| Crystal | Case | Theory | Shortest bond length Hf-O [Å] | Longest bond length Hf-O [Å] |
|---|---|---|---|---|
| hydroxylated m-HfO2(-111) with 2.3 terminal OH, 2.3 bridging OH and 2.3 H2O per nm² | surface Hf atom (bonded to 6 O; 2.1 Å below the surface's top heavy atom; one of 3 alike) | r2SCAN+rVV10 | 1.98 | 2.18 |